DFT results

We ran HSE06 ΔSCF on r2SCAN+rVV10 geometries on a surface Ga atom (bonded to 3 O, and to O of the adsorbate; 0.1 Å below the adsorbate-free surface's top heavy atom) beside intact adsorbed EtOH on clean (010) surface of β-Ga2O3 (adsorbed at an areal density of 0.73/nm²) (remark: its lab check passed, but had no case like this; the surface is metastable, as it has a lower form; its calibration, in a metal, may not carry over) and found that its BE(Ga 2p3/2) relative to E_vac of the surface prior to adsorption (single-line experimental calibration) is 1123.04 eV.

When one impact of a neutral 50 eV Ar atom on Si(100)-(2×1), with one H on each dimer atom (incident along the normal, aimed at a point 0.1 Å from the middle of the widest gap between the top atoms, on a line that passes 1.91 Å from Si 1.2 Å below the top and 0.15 Å from Si 2.5 Å below the top, slab at 0 K, at the moment of the greatest force on the projectile) is calculated with DFT-r2SCAN (remark: not checked against measurements; one trajectory, not a mean), the system potential energy measured from that of the unperturbed target and the free projectile is 24.33 eV.

We ran DFT-HSE06 on the complex formed by a La dopant on an Al site and interstitial Cu (La_Al–Cu_i) in corundum (Al2O3) (charge +3, spin 1, about C1 symmetry, nucleus: La with 9 O at 2.12 to 2.89 Å, part of the defect, 4.09 Å from the atom with the most spin) (remark: hardly checked against measurements for such a metal; the isotropic part lacks core polarization) and found that its ¹³⁹La A-tensor principal component (smallest in magnitude) is 2.06 MHz, its intermediate-magnitude principal value of the HFC tensor A(¹³⁹La) is 2.18 MHz and its largest-magnitude principal value of the ¹³⁹La hyperfine tensor is 11.0 MHz.

When the transition state of the gas-phase ligand exchange Pt(CH3)3Cp + AlCl3 → Pt(CH3)2CpCl + Al(CH3)Cl2 (singlet pathway) is calculated with ωB97X-D3(BJ), the r(Al–C) for the bond being formed is 1.99 Å and the MBO(Al···C) for the bond being formed is 0.85.

We ran r2SCAN+rVV10 on the band of the Ir-F stretch of F bonded to Ir (one mode per cell) at the reacting site before the step F* + H* → HF (earlier: HF dissociates at a bond to H) on clean (111) surface of iridium (1.0 nm² supercell) (remark: such values missed their lab check in r2SCAN+rVV10) and found that its harmonic wavenumber is 539 cm-1 and its harmonic wavenumber ν̃ of the deuterated analogue (D instead of H) is 539 cm-1.

When a Zn atom (bonded to 4 O and 1 H; to 4 O without the defect; 1.72 Å from the defect) at interstitial H (charge -1; as H on metal; nearest metals Zn at 1.7 Å, Zn at 1.7 Å, Ga at 2.6 Å, Ga at 3.0 Å and Zn at 3.6 Å) in amorphous mixed oxide of indium, gallium and zinc in the atomic proportions 1:3:2 is calculated with HSE06 on r2SCAN geometries (remark: such values missed their lab check; a learned potential made the glass; usually not the lowest form at this charge), the ⁶⁷Zn NMR quadrupolar coupling parameter C_Q is 30.5 MHz.

When Ta-site Re in amorphous Ni50Ta50 (sample mean, one value per site) is calculated with PBEsol on r2SCAN geometries (remark: not checked against measurements; a learned potential made the glass; only 2 sites gave a value; sites were chosen for an easy hop of the host's atom), the solute–vacancy binding energy for an adjacent Ta vacancy (positive = attraction) is -0.57 eV and the energy barrier for hopping into an adjacent Ta vacancy is 0.74 eV.

When Bi_2 cluster supported on a WS2 monolayer (most stable structure located, not reacted with the substrate) is calculated with DFT-PBEsol (remark: the same calculation in r2SCAN+rVV10 missed its lab check), the energy per atom to break the cluster up completely into isolated adatoms on the surface is 1.39 eV, the adatom detachment energy (one atom, final state an isolated adatom) is 2.79 eV and the Eb = (E_slab + n E_atom − E_cluster/slab)/n is 1.62 eV.

When the complex formed by a Mg dopant on a Zr site and a Nb dopant on a Zr site (MgZr–NbZr) in baddeleyite (ZrO2) (defect charge of -1) is calculated with DFT-r2SCAN (remark: such values missed their lab check), the ΔEB(O 1s) w.r.t. perfect bulk (initial-state approx., 1 atom, 0.5 Å from defect center) is 0.36 eV, the ΔEB(O 1s) w.r.t. perfect bulk (initial-state approx., 1 atom, 2.3 Å from defect center) is 0.16 eV, the initial-state O 1s core-level binding-energy shift relative to the perfect crystal (single atom 2.5 Å from the defect center, lower value of the 2 inequivalent sites at that distance) is -0.59 eV, the initial-state ΔEB(O 1s) w.r.t. perfect crystal (one atom at r = 2.5 Å from defect center, higher-valued of 2 site types at this r) is 0.24 eV, the initial-state O 1s core-level shift (CLS, binding-energy scale) from the perfect lattice for one atom in the shell 2.9 Å from the defect center, ranked 3rd of the shell's 3 site classes by decreasing value is -0.69 eV and the O 1s BE(defective) − BE(pristine), initial state only, single atom, 2nd highest value of 3 kinds of site at 2.9 Å from the defect centre is -0.54 eV.

We ran DD-RSH-CAM on a Mo dopant on a Ba site (MoBa) in rhombohedral BaTiO3 (remark: a charge may not be stable; less sure for a partly filled d or f shell) and found that its charge-state transition level (+/2+) referenced to the VBM is 3.02 eV and its charge-state transition level (+/2+) under the CBM is 2.17 eV.

When a Zn atom (neighbours O at 1.87, 1.87 and 1.93 Å; nearest metal In at 3.04 Å; 2.4 Å from the defect) at an O vacancy (charge +2; the missing O was bonded to 2 In and 2 Zn; nearest metals Zn at 2.4 Å, In at 2.5 Å, Zn at 2.7 Å, In at 2.8 Å and Zn at 2.9 Å) in amorphous In-Zn oxide (In:Zn = 1:1) is calculated with LAK ΔSCF on r2SCAN geometries (remark: not checked against measurements; a learned potential made the glass; without the cell's charged background, about 0.2 eV higher per unit of positive charge), the XPS chemical shift ΔEb of the Zn 2p level relative to its mean in the defect-free film is 0.93 eV.

We ran DFT-r2SCAN on B on Ga's site next to In on Ga's site in wurtzite GaN in P63mc (charge +1, C1 symmetry, local vibrational mode: the 9th highest of 9, in a phonon gap) (remark: its lab check passed, but had no case like this) and found that its harmonic vibrational frequency shift on substituting ¹⁰B for the defect's ¹¹B is 3.7 cm-1.

When N on O's site near the interface of amorphous Al2O3 on amorphous InGaZn4O7 (1.0 Å into the amorphous InGaZn4O7 from interface 1, at a site bonded to 1 Al + 2 Ga + 1 Zn, Fermi level at the VBM of amorphous InGaZn4O7, against N2 molecules and O2 molecules) is calculated with DFT-r2SCAN (remark: one site in one model; includes a wider rearrangement of the stack; not converged with the cell's size; not checked against measurements), the formation energy, charge state +4 is 3.81 eV.

We ran r2SCAN with half a core hole on an O atom (neighbours Ga at 1.87 Å (which has 4 O), Zn at 1.99 Å (4 O), Zn at 2.02 Å (4 O), Zn at 2.26 Å (3 O); 3.45 Å from the defect) at an O vacancy (charge 0; the missing O was bonded to 4 Zn; nearest metals Zn at 1.6 Å, Zn at 1.8 Å, Zn at 1.8 Å, Zn at 2.9 Å and Zn at 3.1 Å) in amorphous mixed oxide of indium, gallium and zinc in the atomic proportions 1:3:6 (remark: such values missed their lab check; a learned potential made the glass) and found that its O K-edge NEXAFS onset shift referenced to the same atom without the defect is -0.42 eV and its O K-edge absorption centroid shift relative to the same atom without the defect is -0.15 eV.

We ran DFT-r2SCAN on Hf on Zr's site in amorphous Cu50Zr50 (mean over sites) (remark: a learned potential made the glass) and found that its atoms-in-molecules (AIM) charge on Hf is 0.94 e, its Bader volume of Hf is 17.7 Å3, its Hf magnetic moment is 0 μB and its first-neighbour distance of the Hf atom is 2.71 Å.

When the bond-breaking step HCOOH* → COOH* + hydrogen adatom on molybdenum (110) with a preadsorbed CH2CHCHCH2 density of 1.8 nm⁻² (1.12 nm² surface supercell) is calculated with optB88-vdW//rev-vdW-DF2 (remark: the same calculation in rev-vdW-DF2 missed its lab check on clean surfaces' barriers; the layer has a lower arrangement that the search missed; the barrier may be too high, as the path starts above the reactants' lowest state), the transition-state energy relative to the adsorbed reactant is 0.43 eV, the Ea of the reverse step, with the products adsorbed apart as the reference is 1.01 eV and the TS energy shift, covered minus clean surface, gas-referenced is -0.03 eV.